Relaxed structures from a DFT study of an ordered monolayer of the thiol C2H6S (R-SH → RS* + ½ H2, R = ethyl) on bare Pt(111)

They can include metastable forms, forms that only their symmetry keeps from distorting, and reference structures, such as a clean host or a free molecule. Many lattices were held, and may come from another functional. Learned potentials proposed many of the starting structures, and made any amorphous part.

A slab (2 C, 5 H, 12 Pt and 1 S atoms), relaxed in rev-vdW-DF2 with the first 6 atoms held:
20
Lattice="-4.1634 2.4037 0 0 -4.8075 0 0 0 30" pbc="T T F"
Pt 0 -3.205 1
Pt -1.388 -0.801 1
Pt -2.776 1.603 1
Pt -2.776 -1.603 3.266
Pt 0 -1.603 3.266
Pt -1.388 0.801 3.266
Pt -1.388 -2.394 5.537
Pt -4.121 -2.375 5.574
Pt -2.818 0.031 5.575
Pt -1.39 -0.642 7.736
Pt -2.819 -2.998 7.985
Pt -4.128 -0.599 7.983
S -1.388 -3.306 9.777
H -1.339 -0.936 10.345
C -1.328 -1.867 10.927
H -0.348 -1.956 11.426
H -3.45 -1.901 11.377
C -2.486 -1.947 11.909
H -2.458 -2.879 12.497
H -2.439 -1.1 12.616

A slab (2 C, 5 H, 12 Pt and 1 S atoms), relaxed in rev-vdW-DF2 with the first 6 atoms held:
20
Lattice="-4.1634 2.4037 0 0 -4.8075 0 0 0 30" pbc="T T F"
Pt 0 -3.205 1
Pt -1.388 -0.801 1
Pt -2.776 1.603 1
Pt -2.776 -1.603 3.266
Pt 0 -1.603 3.266
Pt -1.388 0.801 3.266
Pt -2.773 0.013 5.537
Pt -0.04 -4.775 5.575
Pt -1.346 -2.373 5.573
Pt -2.774 -3.041 7.742
Pt -0.035 -2.997 7.979
Pt -1.352 -0.598 7.978
S -2.777 -0.857 9.794
H -1.95 -3.496 10.502
H -3.712 1.166 10.735
C -2.748 0.653 10.873
C -2.515 0.22 12.314
H -1.554 -0.311 12.424
H -3.316 -0.445 12.674
H -2.488 1.108 12.969

A slab (2 C, 5 H, 12 Pt and 1 S atoms), relaxed in rev-vdW-DF2 with the first 6 atoms held:
20
Lattice="-4.1634 2.4037 0 0 -4.8075 0 0 0 30" pbc="T T F"
Pt 0 -3.205 1
Pt -1.388 -0.801 1
Pt -2.776 1.603 1
Pt -2.776 -1.603 3.266
Pt 0 -1.603 3.266
Pt -1.388 0.801 3.266
Pt -2.776 -0.019 5.527
Pt -1.349 -2.398 5.578
Pt -0.04 0.008 5.573
Pt -2.786 -3.124 7.726
Pt -0.045 -3.105 7.985
Pt -1.363 -0.699 7.979
S -2.778 -0.533 9.793
H -2.702 -2.912 10.307
C -2.7 -1.993 10.907
H -0.656 -4.399 11.365
H -1.718 -1.903 11.403
C -3.855 -1.95 11.896
H -3.837 -1.031 12.505
H -3.793 1.995 12.581

A slab (4 C, 10 H, 28 Pt and 2 S atoms), relaxed in rev-vdW-DF2 with the first 14 atoms held:
44
Lattice="-9.7146 -2.4037 0 0 -4.8075 0 0 0 30" pbc="T T F"
Pt -6.939 -5.609 1
Pt -4.163 -5.609 1
Pt -8.327 -3.205 1
Pt -5.551 -3.205 1
Pt -2.776 -3.205 1
Pt 0 -3.205 1
Pt -1.388 -0.801 1
Pt -8.327 -6.41 3.266
Pt -6.939 -4.006 3.266
Pt -4.163 -4.006 3.266
Pt -1.388 -4.006 3.266
Pt -5.551 -1.603 3.266
Pt -2.776 -1.603 3.266
Pt 0 -1.603 3.266
Pt -8.342 -4.773 5.539
Pt -2.775 -4.755 5.512
Pt -0.004 -4.758 5.509
Pt -4.154 -2.366 5.537
Pt -5.605 -4.754 5.585
Pt -6.892 -2.352 5.586
Pt -1.388 -2.389 5.659
Pt -4.145 -5.437 7.737
Pt -8.355 -3.041 7.74
Pt -1.392 -0.609 7.844
Pt -6.912 -5.377 7.983
Pt -5.586 -2.978 7.977
Pt -2.746 -3.001 7.979
Pt -0.048 -3.021 7.978
S -8.343 -5.759 9.769
S -4.155 -3.286 9.784
H -4.655 -5.795 10.404
H -8.691 -3.421 10.368
H -2.145 -1.118 10.527
C -8.503 -4.34 10.939
C -4.157 -1.823 10.914
H -6.377 -4.038 11.189
C -2.757 -1.462 11.38
H -9.408 -4.582 11.522
C -7.264 -4.234 11.811
H -2.252 -2.323 11.848
H -4.795 -2.156 11.752
H -2.811 -5.454 12.121
H -7.088 -5.159 12.385
H -7.379 -3.404 12.528

A slab (4 C, 10 H, 28 Pt and 2 S atoms), relaxed in rev-vdW-DF2 with the first 14 atoms held:
44
Lattice="-9.7146 -2.4037 0 0 -4.8075 0 0 0 30" pbc="T T F"
Pt -6.939 -5.609 1
Pt -4.163 -5.609 1
Pt -8.327 -3.205 1
Pt -5.551 -3.205 1
Pt -2.776 -3.205 1
Pt 0 -3.205 1
Pt -1.388 -0.801 1
Pt -8.327 -6.41 3.266
Pt -6.939 -4.006 3.266
Pt -4.163 -4.006 3.266
Pt -1.388 -4.006 3.266
Pt -5.551 -1.603 3.266
Pt -2.776 -1.603 3.266
Pt 0 -1.603 3.266
Pt -8.347 -4.808 5.539
Pt -5.564 -4.806 5.548
Pt -2.807 -4.801 5.5
Pt -1.387 -2.409 5.512
Pt -9.699 -7.178 5.595
Pt -6.949 -2.472 5.635
Pt -4.205 -2.363 5.589
Pt -6.988 -5.653 7.771
Pt -2.789 -3.212 7.777
Pt -1.472 -0.804 7.751
Pt -4.2 -5.692 7.941
Pt -0.07 -3.261 7.958
Pt -8.367 -3.228 8.013
Pt -5.632 -3.239 8.022
S -9.043 -4.504 9.816
S -4.554 -4.321 9.766
H -1.241 -0.602 10.122
H -6.543 -5.621 10.357
H -2.088 -2.886 10.748
C -0.657 -1.261 10.791
C -5.737 -5.139 10.933
H -5.133 -5.926 11.416
H -6.834 -3.33 11.408
C -1.539 -2.283 11.489
H -0.098 -0.625 11.501
C -6.255 -4.111 11.927
H -0.95 -2.959 12.131
H -2.277 -1.766 12.126
H -5.428 -3.628 12.473
H -6.914 -4.596 12.667

A slab (4 C, 10 H, 28 Pt and 2 S atoms), relaxed in rev-vdW-DF2 with the first 14 atoms held:
44
Lattice="-9.7146 -2.4037 0 0 -4.8075 0 0 0 30" pbc="T T F"
Pt -6.939 -5.609 1
Pt -4.163 -5.609 1
Pt -8.327 -3.205 1
Pt -5.551 -3.205 1
Pt -2.776 -3.205 1
Pt 0 -3.205 1
Pt -1.388 -0.801 1
Pt -8.327 -6.41 3.266
Pt -6.939 -4.006 3.266
Pt -4.163 -4.006 3.266
Pt -1.388 -4.006 3.266
Pt -5.551 -1.603 3.266
Pt -2.776 -1.603 3.266
Pt 0 -1.603 3.266
Pt -8.31 -4.796 5.498
Pt -5.52 -4.777 5.542
Pt -0.003 -4.802 5.523
Pt -1.41 -2.37 5.503
Pt -2.763 -4.804 5.63
Pt -6.936 -2.433 5.625
Pt -4.195 -2.349 5.599
Pt -0.012 -3.139 7.71
Pt -6.974 -5.559 7.783
Pt -2.763 -3.085 7.806
Pt -8.312 -3.143 7.915
Pt -4.179 -5.56 8.013
Pt -5.579 -3.133 8.011
Pt -1.433 -0.671 7.979
S -5.09 -4.458 9.833
S -9.689 -3.388 9.764
H -8.798 -5.991 10.245
H -3.014 -3.241 10.24
C -9.415 -6.695 10.819
C -3.774 -3.711 10.894
H -0.683 -3.831 11
H -2.653 -0.731 11.214
H -4.293 -2.915 11.454
C -3.189 -4.778 11.805
H -7.758 -2.809 11.881
C -8.722 -2.324 12.103
H -3.976 -5.282 12.391
H -2.481 -4.325 12.519
H -8.524 -6.249 12.733
H -9.34 -3.028 12.684

A slab (2 C, 5 H, 16 Pt and 1 S atoms), relaxed in rev-vdW-DF2 with the first 8 atoms held:
24
Lattice="2.7756 4.8075 0 -2.7756 4.8075 0 0 0 30" pbc="T T F"
Pt 0 1.603 1
Pt -1.388 4.006 1
Pt 1.388 4.006 1
Pt 0 6.41 1
Pt 0 3.205 3.266
Pt -1.388 5.609 3.266
Pt 1.388 5.609 3.266
Pt 0 8.012 3.266
Pt -1.354 2.372 5.522
Pt 0.042 4.791 5.522
Pt -2.744 4.787 5.561
Pt 1.386 2.404 5.658
Pt -1.237 3.912 7.78
Pt 0.129 6.327 7.818
Pt 0.17 1.533 7.992
Pt 1.53 3.879 8.005
S 1.976 5.271 9.803
H -1.589 3.908 10.226
H -0.909 6.265 10.755
C -2.228 4.554 10.856
C -1.436 5.67 11.518
H 0.013 8.729 11.586
H 0.685 1.534 12.098
H -0.686 5.242 12.204

A slab (2 C, 5 H, 16 Pt and 1 S atoms), relaxed in rev-vdW-DF2 with the first 8 atoms held:
24
Lattice="-5.5512 0 0 0 -4.8075 0 0 0 30" pbc="T T F"
Pt -2.776 -3.205 1
Pt 0 -3.205 1
Pt -4.163 -0.801 1
Pt -1.388 -0.801 1
Pt -4.163 -4.006 3.266
Pt -1.388 -4.006 3.266
Pt -2.776 -1.603 3.266
Pt 0 -1.603 3.266
Pt -4.176 -2.399 5.525
Pt -1.381 -2.399 5.526
Pt -2.778 -0.013 5.535
Pt 0 -0.034 5.676
Pt -2.785 -3.143 7.739
Pt -0.007 -3.098 7.861
Pt -4.205 -0.697 8
Pt -1.367 -0.692 7.989
S -2.775 -1.043 9.788
H -3.292 -3.566 10.468
H -0.776 -3.689 10.552
C -2.782 -4.41 10.951
C -1.374 -4.056 11.405
H -3.405 -4.773 11.788
H -0.857 -0.12 11.839
H -1.417 -3.262 12.169

A slab (2 C, 5 H, 16 Pt and 1 S atoms), relaxed in rev-vdW-DF2 with the first 8 atoms held:
24
Lattice="2.7756 4.8075 0 -2.7756 4.8075 0 0 0 30" pbc="T T F"
Pt 0 1.603 1
Pt -1.388 4.006 1
Pt 1.388 4.006 1
Pt 0 6.41 1
Pt 0 3.205 3.266
Pt -1.388 5.609 3.266
Pt 1.388 5.609 3.266
Pt 0 8.012 3.266
Pt -1.397 2.427 5.529
Pt 1.39 2.427 5.53
Pt -0.004 0.017 5.552
Pt -0.002 4.779 5.636
Pt -0.006 1.715 7.797
Pt -0.007 6.491 7.794
Pt -1.369 4.109 7.985
Pt 1.354 4.11 7.997
S 0.002 9.073 9.817
H -0.217 6.669 10.226
H -0.581 2.426 10.688
C 0.059 7.54 10.85
C -1.339 2.576 11.475
H -0.732 7.697 11.605
H -1.06 3.463 12.068
H 1.45 6.504 12.14
